First-principles data

With DD-RSH-CAM, we obtain for a beryllium atom occupying an aluminum lattice site in alpha-aluminum fluoride a Be–F nearest-neighbour bond length for charge -1 of 1.74 Å and a Be displacement from the ideal lattice site, charge state -1 of 0.01 Å.